RPBE//rev-vdW-DF2 run on CH2CNHCH2 adsorbed on Co(0001) (remark: the same calculation in rev-vdW-DF2 missed its lab check) finished: E_f [CH4(g)/NH3(g)/H2(g) reference] = 5.03 eV
r2SCAN+rVV10 run on amorphous Si36N22C28H54 (SiCN:H, [H] = 39 at.%), reaction Si-N + HCl → Si-Cl + H-N of one molecule with one Si-N bond, at one 1.77 Å bond picked as typical, with the attacked Si bonded to 3 N and 1 C, and the leaving N to 3 Si at angles of 118° and 122° to the bond, at the transition state (remark: the glass is a bond-switching model; the highest of 2 saddles) finished: net atomic charge on the attacked Si (Bader) = 2.85 e, Bader charge on the leaving N atom = -1.97 e, QTAIM charge of the molecule's Cl atom = -0.76 e, Bader charge on the transferred H atom = 0.44 e
transition-state theory on r2SCAN+rVV10 run on otherwise bromine-terminated Si(001) 2x1 surface, reaction SiH3CH3(g) → SiH2CH3* + H* (dissociative adsorption) at the two atoms of one dimer (bare Si and bare Si), surface cell area 2.36 nm² (remark: this method missed its lab check on barriers) finished: log10(rate/s⁻¹) per free site from the gas at 1 Torr, 400 °C = 4.6, log10(rate/s⁻¹) per free site from the gas at 1 Torr, 600 °C = 3.9, log10(rate/s⁻¹) per free site from the gas at 1 Torr, 800 °C = 3.6, log10(rate/s⁻¹) per free site from the gas at 1 Torr, 1000 °C = 3.3, log10(k/s⁻¹) from the adsorbed state at 400 °C = 10.6, log10(k/s⁻¹) from the adsorbed state at 600 °C = 11.1
HSE06 hybrid DFT run on 4H-SiC, (O_i + O_i) complex, global-minimum configuration found for each charge state (remark: not checked against measurements) finished: ΔE_f (q = 0) at a hydrostatic volume change ΔV/V_0 = -1.5% = 356 meV, ΔE_f (q = 0) at a hydrostatic volume change ΔV/V_0 = +1.5% = -346 meV, change in defect formation energy at -2% biaxial strain in the (001) plane for charge state 0 = 757 meV, change in defect formation energy at +2% biaxial strain in the (001) plane for charge state 0 = -718 meV, change in defect formation energy at -1% strain under uniaxial stress along [100] for charge state 0, most favorable orientation = 95 meV, change in defect formation energy at +1% strain under uniaxial stress along [100] for charge state 0, most favorable orientation = -170 meV
r2SCAN-D4//ωB97X-D3(BJ) run on gaseous WOBr, name: bromooxotungsten (remark: not checked against measurements) finished: vertical IP = 8.96 eV, IE_ad = 8.34 eV, EA_vert = 1.50 eV
DFT-LDA run on polar orthorhombic (Pca21) HfO2, (001) film, ε_biax = -1%, homogeneous ferroelectric switching with a tetragonal intermediate structure (remark: the same calculation in r2SCAN+rVV10 missed its lab check; real films switch at far lower fields) finished: theoretical intrinsic coercivity from the steepest slope of the polarization-reversal path, forward = 19.7 MV/cm, E_c,int from the path's maximum slope, backward direction = 19.7 MV/cm
r2SCAN+rVV10//rev-vdW-DF2 run on CH3CH on Si-terminated hexagonal MoSi2(10-11) (remark: the same calculation in rev-vdW-DF2 missed its lab check) finished: E_f (vs. CH4(g), H2(g)) = 1.03 eV
HSE06 hybrid DFT run on orthorhombic YCoC2 (Amm2, no. 38), r²SCAN geometry, a < b < c setting finished: areal ballistic conductance for transport normal to the (111) plane = 0.178 ×10¹⁵ S/m²
RPBE on rescaled r2SCAN geometries run on cubic RhSi (P213, no. 198), freestanding nanowire (growth direction [111], diameter 0.75 nm), 28 atoms per unit cell, composition Rh14Si14 (remark: this method missed its lab check on elements' work functions; partly reconstructed from the ideal cut; counted from a Fermi level inside its gap) finished: WF = 4.55 eV
rev-vdW-DF2//r2SCAN+rVV10 run on bare molybdenum(110), reaction [C4H9S]* + Mo(MeCp)(CO)2(NO) → [C4H9S]Mo(MeCp)(CO)(NO)* + CO (Mo(MeCp)(CO)2(NO) = dicarbonyl(methylcyclopentadienyl)(nitrosyl)molybdenum) at a full inhibitor layer of butanethiol (bound by BuSH → C4H9S* + ½ H2; 5.9 per nm²), less one molecule per cell,, 1.54 nm² surface unit cell (remark: not checked against measurements; from a constrained structure, not a true saddle; the top may be a constrained point on the way into the layer) finished: saddle-point energy relative to the isolated reactants = 1.82 eV
HSE06 on r2SCAN geometries run on a-InGaZnO4 (cooling rate 270 K/ps), O atom (bonded to 1 In and 2 Ga at 1.88 to 2.17 Å), quenched structure 5, no defects (remark: such values missed their lab check; a learned potential made the glass) finished: nuclear quadrupole coupling constant C_Q of ¹⁷O = 4.94 MHz
ωB97M-V//ωB97X-D3(BJ) run on the gas-phase dissociative electron attachment e⁻ + SiMe(OEt) → Si(OEt) + CH3⁻ (remark: not checked against measurements) finished: E_th (thermochemical, 0 K) = 3.16 eV